First-principles data

According to PET-MAD-S 1.6 (machine-learned potential), Na2Al2SeS3 [C2] has a polycrystalline shear modulus in the Voigt-Reuss-Hill approximation of 13.76 GPa, a Hill-averaged Young's modulus of 36.64 GPa, a Hill-averaged Poisson ratio of 0.332, a longitudinal wave velocity of the polycrystalline aggregate of 4.731 km s⁻¹, a S-wave velocity of the polycrystalline material of 2.376 km s⁻¹ and an elastic Debye temperature θ<sub>D</sub> of 277.2 K. According to PET-OMat-S (machine-learned potential), tetragonal Mn<sub>2</sub>Ta<sub>2</sub>CSi<sub>2</sub> [I4/mmm] has a polycrystalline shear modulus in the Voigt-Reuss-Hill approximation of 104.5 GPa, a Hill-averaged Young's modulus of 268.4 GPa, a C<sub>11</sub> of 354.2 GPa, a C<sub>12</sub> of 140.3 GPa, a C<sub>13</sub> of 109.6 GPa and a C<sub>33</sub> of 439.4 GPa.